In the lab, unstrained LaCuOSe (P4/nmm) shows a band gap of 2.8 eV (direct). At the PBEsol0 level, LaCuOSe (P4/nmm) (-1.5% biaxial strain in the (110) plane) shows a calculated band gap of 3.30 eV.

According to r2SCAN0, GeSi<sub>6</sub>Sn (Cm) (Cm site ordering, fraction of unlike pairs = 50%) has a calculated band gap of 1.57 eV.